Computed values

formula	space group	case	functional	electron affinity [eV]
Li2PdI6	P-31m	two-dimensional structure, 2L	rVV10	5.58
AcTlSe2(11-20) slab	R-3m	11.3 Å thick film	DFT-r2SCAN	2.49
YTaN2O(110) slab	Pmc21	9.4 Å thick film	DFT-r2SCAN	3.19
LuTaO4(110) slab	C2/m	11.3 Å thick film	r2SCAN+rVV10	2.31